DFT results

We ran r2SCAN with HSE06 band edges on F on O's site in SrAl2Sb2O7 (space group R32) (site 3b at 0 0 0.5, in the growth that favours it most) (remark: further charges may be stable) and found that its formation energy E_f of the defect with charge +1 for a Fermi level at the top of the valence band is -1.10 eV. We ran r2SCAN with HSE06 band edges on the Al_Mg defect in tetragonal MoMgSr2O6 (in the growth that favours it most) (remark: further charges may be stable) and found that its formation energy E_f of the defect with charge +1 for a Fermi level at the top of the valence band is -3.19 eV. When the Be_Zn defect in ZnBeSi2P4 (space group I-4) (in the growth that favours it most) is calculated with r2SCAN with HSE06 band edges, the formation energy E_f of the defect with charge 0 for a Fermi level at the top of the valence band is 0.00 eV. When Fe on Ta's site in Sr3Ta6Si4O26 (space group P-62m) (in the growth that favours it most) is calculated with r2SCAN with HSE06 band edges (remark: further charges may be stable), the formation energy E_f of the defect with charge -3 for a Fermi level at the top of the valence band is 10.40 eV.